Calculated properties

r2SCAN run on Zr at the coincidence heterointerface of Ir(111) on Si-terminated 3C-SiC(111), most compressed Ir site substituted (one solute per 0.77 nm²), 4:3 commensurate cells, misorientation 30°, SiC strains 1.9% and 1.9% (remark: not checked against measurements; an idealized interface, with no sites tried inside the SiC) finished: segregation energy from a substitutional site in bulk Ir (negative if bound) = -0.14 eV
r2SCAN run on Ag at the Σ5 (001) twist grain boundary in fcc Ir, substituting on the most compressed Ir site, one solute atom per 0.74 nm² (remark: this method missed its lab check) finished: segregation energy from a substitutional site in bulk Ir (negative if bound) = -0.05 eV